Simulation summary

When the surface reaction N2H4(ads) → 2 NH2(ads) on Ir(211) with 1.6 preadsorbed Cp ligands per nm² (slab area 1.82 × 10⁻¹⁴ cm² per cell) is calculated with harmonic transition-state theory on rev-vdW-DF2 (remark: this method missed its lab check on clean surfaces' barriers; any barrier to entering the layer is left out), the log10 of the reaction probability per collision from the gas (300 °C, if the layer doesn't block it) is 0.0.